DFT results

| Compound | Space group | Method | Result |
|---|---|---|---|
| ZnMnZrS4 | Imma, #74 | r2SCAN | elastic tensor component C11 115 GPa; elastic tensor component C12 42.0 GPa; elastic tensor component C13 64.0 GPa; elastic tensor component C22 139 GPa; elastic tensor component C23 56.4 GPa; elastic tensor component C33 103 GPa |
| γ-CsPbI3 | - | r2SCAN+rVV10 | calculated smallest direct gap 2.06 eV; calculated electronic band gap Eg with SOC included 0.98 eV |
| ScZrRuZn | F-43m, #216 | r2SCAN | real part of the dielectric function at 633 nm 3.9; imaginary relative permittivity (2nk) at 633 nm 17 |
| Ti3MnRh2Al3 | P-62m, #189 | r2SCAN | mean imaginary part of the interband dielectric function from 800 to 2500 nm 25 |
| Zn5Ge | Cmmm, #65 | r2SCAN | calculated E_gap 0.00 eV |
| Ra3Y2O5Cl2 | I4/mmm, #139 | r2SCAN | energy separation between the two highest valence bands 0.00 eV |
| AuSbS2 | C2/c, #15 | r2SCAN+rVV10 | calculated minimum direct band gap with spin-orbit coupling 1.12 eV |
| Sc2Mn2Sn2C | C2/m | r2SCAN | plasma frequency ωp 2.75 eV; rms electron group velocity at EF 3.79 ×10⁵ m/s; interconnect figure of merit ρλ 26.7 ×10⁻¹⁶ Ω m²; min. plasma freq. 1.63 eV; ωp,max 4.08 eV; product of bulk resistivity and mean free path (ρ0λ) along the optimal axis 13.5 ×10⁻¹⁶ Ω m² |